First-principles data

rhombohedral Ag3NO3Se in R3c by r2SCAN for the defects, against the other code's G0W0 band edges -> p-type doping limit above the G0W0 VBM 2.37 eV, n-type doping limit below the G0W0 CBM 1.32 eV
monoclinic BaO9Sn3Sr2 in C2 by r2SCAN for the defects, against the other code's G0W0 band edges -> p-type doping limit above the G0W0 VBM 1.43 eV, n-type doping limit below the G0W0 CBM -1.06 eV
monoclinic LuO9Ta3 in P21/m by r2SCAN for the defects, against the other code's G0W0 band edges -> p-type doping limit above the G0W0 VBM 2.48 eV, n-type doping limit below the G0W0 CBM 0.54 eV
triclinic CdGe2O5 in P-1 by r2SCAN for the defects, against the other code's G0W0 band edges -> p-type doping limit above the G0W0 VBM 1.84 eV, n-type doping limit below the G0W0 CBM -0.57 eV
rhombohedral InO6SbZn2 in R3 by r2SCAN for the defects, against the other code's G0W0 band edges -> p-type doping limit above the G0W0 VBM 2.39 eV, n-type doping limit below the G0W0 CBM -0.28 eV
monoclinic As3CsO8 in C2/c by r2SCAN+rVV10 for the defects, against the other code's G0W0 band edges -> p-type doping limit above the G0W0 VBM 2.15 eV
NaZn2GaTe4 in I-42m by r2SCAN for the defects, against the other code's G0W0 band edges -> p-type doping limit above the G0W0 VBM 1.50 eV, n-type doping limit below the G0W0 CBM 0.33 eV
orthorhombic silicon monoselenide in Cmc21 by r2SCAN+rVV10 for the defects, against the other code's G0W0 band edges -> p-type doping limit above the G0W0 VBM -0.80 eV, n-type doping limit below the G0W0 CBM -0.48 eV
triclinic O16P3VZn6 in P1 by r2SCAN for the defects, against the other code's G0W0 band edges -> p-type doping limit above the G0W0 VBM 2.70 eV
carlfriesite (CaO8Te3) by r2SCAN+rVV10 for the defects, against the other code's G0W0 band edges -> p-type doping limit above the G0W0 VBM 1.28 eV, n-type doping limit below the G0W0 CBM 0.85 eV
BaZn2O3 in Cmc21 by r2SCAN for the defects, against the other code's G0W0 band edges -> p-type doping limit above the G0W0 VBM 0.91 eV, n-type doping limit below the G0W0 CBM 0.24 eV
tetragonal CdTe5Zn4 in I-4 by r2SCAN for the defects, against the other code's G0W0 band edges -> p-type doping limit above the G0W0 VBM 0.06 eV, n-type doping limit below the G0W0 CBM -0.14 eV
hexagonal Mg2O8Sn3 in P63mc by r2SCAN for the defects, against the other code's G0W0 band edges -> p-type doping limit above the G0W0 VBM 2.69 eV, n-type doping limit below the G0W0 CBM -0.13 eV
TaVO5 in Pnma by r2SCAN for the defects, against the other code's G0W0 band edges -> p-type doping limit above the G0W0 VBM 1.69 eV, n-type doping limit below the G0W0 CBM -0.07 eV
ScB3O6 in C2 by r2SCAN for the defects, against the other code's G0W0 band edges -> p-type doping limit above the G0W0 VBM 1.83 eV, n-type doping limit below the G0W0 CBM 1.37 eV
monoclinic O16SiTi7 in Pc by r2SCAN for the defects, against the other code's G0W0 band edges -> p-type doping limit above the G0W0 VBM 1.86 eV, n-type doping limit below the G0W0 CBM -0.29 eV
cubic Bi12O20Sn in I23 by r2SCAN for the defects, against the other code's G0W0 band edges -> p-type doping limit above the G0W0 VBM 1.82 eV, n-type doping limit below the G0W0 CBM 0.81 eV
triclinic bismuth orthoniobate by r2SCAN for the defects, against the other code's G0W0 band edges -> p-type doping limit above the G0W0 VBM 1.42 eV
orthorhombic triboron silicide in Imma by r2SCAN for the defects, against the other code's G0W0 band edges -> p-type doping limit above the G0W0 VBM 0.08 eV, n-type doping limit below the G0W0 CBM -0.60 eV
wolframite-type magnesium wolframate in P2/c by r2SCAN for the defects, against the other code's G0W0 band edges -> p-type doping limit above the G0W0 VBM 1.85 eV, n-type doping limit below the G0W0 CBM 0.16 eV
magnesium metagermanate ilmenite by r2SCAN for the defects, against the other code's G0W0 band edges -> p-type doping limit above the G0W0 VBM 2.78 eV, n-type doping limit below the G0W0 CBM 1.44 eV
ZnAl2GeN4 in I-42m by r2SCAN+rVV10 for the defects, against the other code's G0W0 band edges -> p-type doping limit above the G0W0 VBM 2.58 eV, n-type doping limit below the G0W0 CBM 1.08 eV
MgSc2Te4 in Fd-3m by r2SCAN+rVV10 for the defects, against the other code's G0W0 band edges -> p-type doping limit above the G0W0 VBM 0.29 eV, n-type doping limit below the G0W0 CBM -0.35 eV
orthorhombic calcium zirconium trioxide in Pnma by r2SCAN for the defects, against the other code's G0W0 band edges -> p-type doping limit above the G0W0 VBM 2.17 eV, n-type doping limit below the G0W0 CBM 0.44 eV